DFT results

Formula & Symmetry & System & Theory & Remark & Result \\
\hline
caesium nitrite (CsNO2) & P3121 & cesium-site cadmium (CdCs), in equilibrium with the phases into which the crystal would decompose & r2SCAN with HSE06 band edges & further charges may be stable & formation energy with Fermi level in mid gap 3.51 eV \\
reidite (ZrSiO4) & I41/a & (110) surface, ending in 2 O over ZrSi & DFT (r2SCAN) & - & filled surface states above valence top 0.81 eV; tensile surface stress averaged over directions -0.7 N/m \\